TiTa2NbMo4 [R-3m] by MS-PBEl => electronic density of states near the Fermi level (within about 0.4 eV) 0.973 states/eV per atom
In₃O₂Sr₉ [P3̄, No. 147] by r2SCAN-L => electronic density of states near the Fermi level (within about 0.4 eV) 0.808 states/eV per atom